When a Sr dopant on a Ca site (Sr_Ca) in tetragonal BaCaIr2N2 in P-4m2, tetragonal (1 in 4) is calculated with SCAN+rVV10 (remark: doubtful: it includes the strain energy of another functional's geometry), the substitution energy is 0.33 eV.

We ran DFT (r2SCAN) on tetragonal La2Cu4Zn3In in P-4m2, tetragonal and found that its lattice constant a is 4.418 Å and its lattice constant c is 9.748 Å.